Computed values

clean Rh(111), surface Rh atom (bonded to 9 Rh, and to Cl and Al of the adsorbate; 0.1 Å above the adsorbate-free surface's top heavy atom) beside the adsorbed product of the step AlCl3 → AlCl2* + Cl*, adsorbate coverage of 1.01 per nm² | PBEsol ΔSCF on r2SCAN+rVV10 geometries (remark: its lab check passed, but had no case like this; the product may have lower forms) | Fermi-referenced Rh 3d5/2 XPS binding energy calibrated to a single measured peak: 307.00 eV | Rh 3d5/2 binding energy shift relative to the substrate peak: -0.22 eV